| crystal | case | method | remark | shortest C–H distance between the molecule and an inhibitor (C in the molecule, H in the inhibitor) [Å] | Δz of the precursor's Hf from the undisturbed layer's top heavy atom, positive above it [Å] | net charge of the adsorbed molecule by Bader charge analysis [e] |
|---|---|---|---|---|---|---|
| amorphous HfO$_2$ surface bearing 6.7 OH groups per nm² | tetrakis(dimethylamido)hafnium adsorbed on a full inhibitor layer of benzoic acid (bound by PhCOOH + OH* → C7H5O2* + H2O; 5.0 per nm²), less one molecule per cell,, 1.19 nm² cell | r2SCAN+rVV10 | one patch of a glass that a learned potential made | 2.60 | 1.1 | 0.00 |